bare amorphous HfO2, reaction Hf(NEtMe)4 → Hf(NEtMe)3* + NEtMe* (Hf(NEtMe)4 = tetrakis(ethylmethylamido)hafnium), 1.19 nm² cell, gas at 10 Pa by transition-state theory on ωB97M-V//r2SCAN+rVV10 (remark: r2SCAN+rVV10 missed its lab check on sticking probabilities; crowded by its periodic images; one patch of a glass that a learned potential made) → log10 of the backward rate constant (s⁻¹) at 250 °C 0.2, lg of the reactive collision probability at the surface at 250 °C 0.0
TiN(111), with a full layer of NH in the places of the next N, reaction N-H* + MoO2Cl2 → N-MoO2Cl* + HCl, 0.93 nm² cell, gas at 10 Pa by transition-state theory on rev-vdW-DF2//r2SCAN+rVV10 (remark: this method missed its lab check on sticking probabilities) → log10 of the backward rate constant (s⁻¹) at 250 °C -0.6, lg of the reactive collision probability at the surface at 250 °C -7.1
bare tungsten(110), reaction HfCp(NMe2)3 → C11H22HfN3* + H* (by C-H scission; HfCp(NMe2)3 = (cyclopentadienyl)tris(dimethylamido)hafnium) at a full inhibitor layer of acetic acid (bound by AcOH → C2H3O2* + ½ H2; 7.4 per nm²), less one molecule per cell,, 1.48 nm² slab cell, gas phase at 10 Pa by transition-state theory on rev-vdW-DF2//r2SCAN+rVV10 (remark: not checked against measurements; a product has no bond to the surface, and might desorb; with estimated vibrations) → log10 of the backward rate constant (s⁻¹) at 250 °C -1.4
bare Mo(110), reaction Mo(CO)6 → Mo(CO)5* + CO* at a full inhibitor layer of butyl(dimethylamino)dimethylsilane (bound by SiMe2(nBu)(NMe2) → SiC8H20N* + ½ H2; 2.0 per nm²), less one molecule per cell,, 1.54 nm² cell, gas at 10 Pa by transition-state theory on r2SCAN+rVV10 (remark: not checked against measurements; with estimated vibrations) → log10 of the backward rate constant (s⁻¹) at 250 °C 9.1, lg of the reactive collision probability at the surface at 250 °C 0.0